First-principles data

HISS run on intact Si-N bond near the Si3N4/Si interface on the (001) face, 1.8 Å into the amorphous Si3N4 from interface 1, total charge 0, reaction: among the atoms of Si-N + H2, a step that breaks H-H and forms Si-H, Si-H and N-H (remark: one path at one site in one model; a more direct path may be much lower; not checked against measurements) finished: ETS − EIS = 1.75 eV, ETS − EFS = 0.69 eV
PBEsol on HSE06 geometries run on SiO2/GaN system (polar GaN orientations), O vacancy with added H (charge -1; 0.9 Å into the amorphous SiO2 from the interface at the Ga face (0001) of GaN; nearest its centre are H at 0.0 Å, Ga at 1.5 Å and O at 2.5 Å) in a stack (remark: atoms' shifts narrowly missed their lab check; one small model of the interface; atoms move off their sites) finished: defect-induced Ga 2p core-level binding energy shift (initial-state approximation, single atom at 3.6 Å from the defect centre, lower-valued of 2 groups there) = -0.57 eV, initial-state Ga 2p core-level shift (CLS) in binding energy due to the defect for a single atom at 3.6 Å from its centre (higher in value of 2 inequivalent sites there) = -0.40 eV
DD-PBE0 on HSE06 geometries run on diamond cubic Si (Fd-3m), Bi on Si's site next to Se on Si's site, charge 0, spin 1/2, about C3v symmetry, nucleus: Si with 4 Si at 2.36 Å, 3.66 Å from the atom with the most spin, mean of 6 alike (remark: probably depends on the cell's size) finished: atomic spin population (Voronoi partitioning) = 0.013 electrons
hybrid DFT (HSE06) run on HfZrO4 (Pc), Si on Hf's site next to Sr on Hf's site, polar orthorhombic phase, Hf and Zr in alternate (001) planes, charge -1, spin 1/2, about C1 symmetry, nucleus: Zr with 7 O at 2.06 to 2.34 Å, 2.15 Å from the atom with the most spin (remark: this charge is never the stable one; the isotropic part is numerically unsure by about 3 MHz; the isotropic part lacks core polarization) finished: ⁹¹Zr Fermi contact term A_iso = 0.10 MHz
HSE06 on r2SCAN geometries run on amorphous indium-zinc oxide (1:5 In:Zn), Zn atom (bonded to 4 O; 2.35 Å from the defect) at interstitial H (charge -1; as a hydroxyl; nearest metals Zn at 2.4 Å, Zn at 2.4 Å, Zn at 2.4 Å, Zn at 2.6 Å and Zn at 2.7 Å) (remark: such values missed their lab check; a learned potential made the glass; metals trap two of the electrons, and in HSE06 such forms are almost never as stable as charge +1; includes a lasting rearrangement of the glass; the sign means little, as η is near 1) finished: ⁶⁷Zn C_Q = 22.0 MHz
r2SCAN ΔSCF on r2SCAN+rVV10 geometries run on pristine (101) facet of anatase TiO2, C atom (bonded to 2 C and N) of intact adsorbed aniline, coverage 0.86 × 10¹⁴ cm⁻² finished: C 1s BE (vs. E_vac of the adsorbate-free surface, one-point calibration to experiment) = 291.29 eV
DFT (r2SCAN) run on amorphous indium-zinc oxide (2:1 In:Zn), 17 non-hydroxyl O atoms (those within 4 Å of the defect) at two interstitial H from a split H2 (charge 0; as one H on metal and a hydroxyl; the metals nearest to either H are Zn at 1.6 Å, Zn at 1.7 Å, In at 2.6 Å, Zn at 2.6 Å and In at 2.6 Å) (remark: not checked against measurements; a learned potential made the glass) finished: average initial-state O 1s core-level binding energy shift relative to the same atoms in the defect-free structure = -0.03 eV
DFT (r2SCAN) run on nitrogen vacancy with an added hydrogen atom near the interface of Si3N4 deposited on the polar faces of GaN, 1.4 Å inside GaN from interface 1, Si3N4/GaN on the (0001) Ga face (remark: one site in one model; one charge is only metastable; the passivant doesn't stay bonded at the defect; the defect moves or rebonds away from this site; its depth differs with its charge; the same calculation in HSE06 missed its lab check) finished: Et − Ev (0/-1), GaN = 2.69 eV, Et − Ev (-1/-2), GaN = 2.90 eV
TASK on r2SCAN geometries run on Zn2SnO4 (P4122) with 6.25% Al substitution for Zn (1.5×10²¹ cm⁻³), periodic supercell, dopant charge state q = 0, site next to 6 O, undoped r2SCAN cell parameters, site point group 2, SOC not included (remark: not checked against measurements) finished: ratio of doped to pristine band group velocity at the Fermi level, with supercell folding corrected for = 0.98, unfolded spectral weight at the Fermi level = 98 %, relative Al weight in the band's Fermi-surface states = 0.4 %, Fermi-surface band character from the original atom on the dopant site, before substitution = 0.9 %
HSE06 on r2SCAN geometries run on amorphous In-Ga oxide (In:Ga = 3:1), O atom (bonded to 3 In and 1 Ga; 3.86 Å from the defect) at an O vacancy (charge +2; the missing O was bonded to 2 In and 1 Ga; nearest metals Ga at 2.1 Å, In at 2.5 Å, In at 2.7 Å, In at 3.1 Å and In at 3.2 Å) (remark: such values missed their lab check; a learned potential made the glass; the sign means little, as η is near 1) finished: electric quadrupole coupling constant C_Q of the O-17 nucleus = 2.68 MHz
LAK on r2SCAN geometries run on amorphous In-Ga-Zn oxide (In:Ga:Zn = 2:3:1), O atom (bonded to 1 In, 1 Ga and 1 Zn; 2.89 Å from the defect) at an O vacancy holding one H (charge +1; as H on metal; the missing O was bonded to 1 In, 2 Ga and 1 Zn; nearest metals Ga at 1.8 Å, Zn at 2.2 Å, In at 2.4 Å, Ga at 3.1 Å and Zn at 3.5 Å) (remark: such values missed their lab check; a learned potential made the glass; includes a lasting rearrangement of the glass) finished: electric quadrupole coupling constant C_Q of the O-17 nucleus = 6.33 MHz
DFT-PBEsol run on low-cristobalite SiO2(101) (single-silanol coverage: 4.9 nm⁻²), band of the Si-O stretch of OH bonded to Si (mixed with the motion of the slab's own bonds; the lower in wavenumber of 2 such; one mode per cell) at the reacting site before the step O-HfCl3* + HCOOH → O-HfCl2(O2CH)* + HCl (earlier: HfCl4 binds at O-H and loses Cl as HCl), lateral cell size 1.6 nm² (remark: such values missed their lab check in r2SCAN+rVV10) finished: vibrational frequency in the harmonic approximation = 911 1/cm